DFT results

- C$_{4}$O$_{6}$ [P2$_{1}$/c]: MGGAC (remark: doubtful) reciprocal of the direction-averaged inverse hole effective mass 5.146 m₀
- fluorite-type SnO2 [Fm-3m]: LDA+U theoretical energy gap 0.46 eV; vs experiment: SnO2 (P42/mnm): band gap = 3.6 eV (n-type)
- Ta-V-Cr-Fe compound Ta$_{4}$V$_{3}$CrFe$_{4}$ [P2/m]: PET-OMat-S (machine-learned potential) G$_{H}$ 78.52 GPa, Hill Young's modulus E$_{H}$ 208.0 GPa, Poisson's ratio (Hill) 0.324, aggregate compressional wave velocity V$_{P}$ 5.106 km s⁻¹, polycrystalline shear wave velocity 2.603 km s⁻¹, elastic Debye temperature θ$_{D}$ 362.4 K
- Pb$_{3}$CdSeTe$_{3}$ [Cm]: PET-OMat-S (machine-learned potential) bulk modulus K 32 GPa
- Co-Mn compound CoMn [P3m1], -2.4% biaxial strain parallel to (10-10): CHGNet 0.3.0 (machine-learned potential) average volume per atom 10.3 Å³/atom
- H$_{4}$Hg$_{2}$N$_{2}$BrCl [Pmm2]: PBEsol CBM effective mass 0.55 m₀
- hafnium gallium boride Hf$_{6}$Ga$_{2}$B [P4/mmm]: r2SCAN reflectance (589 nm) 50.07 %, refractive index at 589 nm 3.893, imaginary refractive index (589 nm) 2.692, refractive index at 193 nm 1.576, imaginary refractive index (193 nm) 2.421
- C$_{8}$H$_{5}$NiS$_{5}$ [P2$_{1}$]: PBEsol+SOC magnetization M 0.05 μ_B/atom
- GeBiTe3 [R-3], on the lattice of SiBiTe3: HSE06+D3 average nearest-neighbor distance 2.660 Å, mean distance d$_{avg}$ of the 4 nearest atoms from the Ge site 2.539 Å
- Ag-Au-Pb compound AgAu$_{2}$Pb [Cmc2$_{1}$]: WC (remark: doubtful) D(E) averaged from about 0.2 eV below to about 0.2 eV above E$_{F}$ 0.380 states/eV per atom
- scandium iridium oxide Sc$_{3}$IrO$_{6}$ [R-3]: SevenNet-l3i5 (machine-learned potential) wavenumber of the lowest-lying optical phonon at the Brillouin zone centre (negative if imaginary) 113.8 cm-1
- Ag4Zn2SiGeSe4Te4 [C2]: r2SCAN average volume per atom 27.3 Å³/atom